Simulation summary

With r²SCAN+rVV10, we obtain for a surface Al atom (bonded to 6 Ni and 4 Al, and to Cl of the adsorbate; level with the adsorbate-free surface's top heavy atom; one of 2 alike) beside reacted SiMe2Cl2 (split into C2H6ClSi (on Al and Ni) and Cl (on Al and Ni)) on clean NiAl(110) (θ = 1.08 nm⁻²) (remark: other products may be lower) a minimum Al–Ni bond length of 2.43 Å, a largest bond length d(Al–Ni) of 2.58 Å, an Al-Al bond length (min) of 2.88 Å, a maximum Al–Al bond length of 2.96 Å and a length of the Al-Cl bond to the adsorbed species of 2.31 Å.